r2SCAN meta-GGA gives a neutral C vacancy (next to 3 Hf and 3 Mo) in Hf3MoC2Si2 (P3m1) (32-atom cell, from the pure elements) a defect formation enthalpy ΔH_f of 2.06 eV. HSE06 hybrid DFT gives a neutral Se antisite on the S site (Se_{S}) (site 3 of 3) in Zn6S5Se (C2, #5) (36-site supercell, all Δμ = 0 relative to the elemental phases) a defect formation enthalpy ΔH_f of 0.24 eV. DFT (PBEsol) predicts that a neutral Te antisite on the Ge site (Te_{Ge}) in HgCuAgGeTe4 (I-4, #82) (32-site supercell, all Δμ = 0 relative to the elemental phases) has a defect formation enthalpy ΔH_f of 1.31 eV. SevenNet-l3i5 (machine-learned potential) gives a neutral Cu-on-Ca antisite (next to 6 Au and 2 Cu) in Ca6Au5Cu (C2/m) (36-atom cell, from the pure elements) a defect formation enthalpy ΔH_f of 1.43 eV. r2SCAN meta-GGA predicts that a neutral Hg antisite on the In site (Hg_{In}) (next to 2 Hg and 4 Te) in HgIn4Te3 (P2/c, #13) (32-site supercell, all Δμ = 0 relative to the elemental phases) has a defect formation enthalpy ΔH_f of 0.30 eV. vdW-DF gives a neutral Pd monovacancy (V_{Pd}) in PdK2F3Cl (Amm2, #38) (28-site supercell, all Δμ = 0 relative to the elemental phases) (remark: doubtful: it includes the strain energy of another functional's geometry) a defect formation enthalpy ΔH_f of 2.94 eV. PET-OMat-S (machine-learned potential) predicts that a neutral Y antisite on the Pb site (Y_{Pb}) in Pb3NiY5 (P6_3/mcm, #193) (36-site supercell, all Δμ = 0 relative to the elemental phases) has a defect formation enthalpy ΔH_f of 2.21 eV. r2SCAN meta-GGA predicts that a neutral O monovacancy (V_{O}) (site 2 of 3) in NiSe2O5 (C2/c, #15) (32-site supercell, all Δμ = 0 relative to the elemental phases) has a defect formation enthalpy ΔH_f of 2.83 eV. r2SCAN+D4 predicts that a neutral P antisite on the Sb site (P_{Sb}) in B4PAs2Sb (Cm, #8) (48-site supercell, all Δμ = 0 relative to the elemental phases) (remark: doubtful: the cell isn't fully relaxed) has a defect formation enthalpy ΔH_f of -1.70 eV. r2SCAN meta-GGA gives a neutral Ru vacancy (site 1 of 2) in Ti6Ru7Al16 (Fm-3m) (29-atom cell, from the pure elements) a defect formation enthalpy ΔH_f of 1.71 eV. MACE-MPA-0 (machine-learned potential) predicts that a neutral interstitial O atom (O_{i}) in ordered GaP0.8Sb0.2 (I-4, #82) (30-site supercell, all Δμ = 0 relative to the elemental phases) has a defect formation enthalpy ΔH_f of -1.54 eV. HSE06 hybrid DFT gives a neutral Ta monovacancy (V_{Ta}) in RuWTaTi (P4mm, #99) (32-site supercell, all Δμ = 0 relative to the elemental phases) (remark: doubtful: it includes the strain energy of another functional's geometry) a defect formation enthalpy ΔH_f of 5.07 eV. MACE-MPA-0 (machine-learned potential) gives a neutral Ta monovacancy (V_{Ta}) in AlNi9Ta2 (P4/mmm, #123) (48-site supercell, all Δμ = 0 relative to the elemental phases) a defect formation enthalpy ΔH_f of 2.06 eV. DFT (PBEsol) gives a neutral Si monovacancy (V_{Si}) (site 1 of 8) in NiTi5Zr2Si8 (Pm, #6) (32-site supercell, all Δμ = 0 relative to the elemental phases) a defect formation enthalpy ΔH_f of 2.06 eV. r2SCAN meta-GGA predicts that a neutral W antisite on the Mo site (W_{Mo}) (next to 4 S and 2 Te) in Mo2W2S5Te3 (Pm, #6) (24-site supercell, all Δμ = 0 relative to the elemental phases) (remark: doubtful: it includes the strain energy of another functional's geometry) has a defect formation enthalpy ΔH_f of 0.38 eV. r2SCAN meta-GGA gives a neutral P-on-As antisite in La6P3As2Bi (C2/m) (36-atom cell, from the pure elements) a defect formation enthalpy ΔH_f of 0.10 eV.